With r2SCAN molecular dynamics, we obtain for the recoil ejection of Cl from the surface of (100) face of silicon, 2×1 reconstructed and covered with one hydrogen per dimer atom, after 5.1 hydrogen atoms per square nanometer are swapped for chlorine (kick along the outward normal to the Cl atom, which has 1 Cl-Si bond to the surface and is outermost, 1.18 nm² cell at 0 K, one trajectory after a recoil of 5.07 eV) a local moment μ_Cl (within atomic spheres, t = 10.16 fs) of 0.00 Bohr magnetons, a local moment μ_Cl (within atomic spheres, t = 22.5 fs) of 0.00 Bohr magnetons, a local moment μ_Cl (within atomic spheres, t = 37.9 fs) of 0.00 Bohr magnetons, a local moment μ_Cl (within atomic spheres, t = 55.5 fs) of 0.37 Bohr magnetons and a local moment μ_Cl (within atomic spheres, t = 81.9 fs) of 0.49 Bohr magnetons.